Computed values

Compound; Symmetry; Method; Result
Al2GaPd2Pt; Cmmm; DFT (PBE); density of states at the Fermi energy 0.317 states/eV per atom
TiZrPb2O6; Pmm2; SevenNet-0 (machine-learned potential); ΔEf -2.40 eV per atom